elementary step cyclo[C(CH(CH₃)₂)CH₂CH₂CH(CH₃)CH₂CH₂]* -> cyclo[C(CH(CH₃)₂)CH₂CH₂CH(CH₃)CH₂CH]* + H* on the Ru(101̄1) surface / rev-vdW-DF2 / transition-state C–H bond length for the bond being broken: 1.48 Å / transition-state imaginary-mode wavenumber with immobile slab atoms, sign dropped: 409 1/cm / Q_ads^TS (Bader, net): -0.10 e / ZPE correction to the forward barrier: -0.09 eV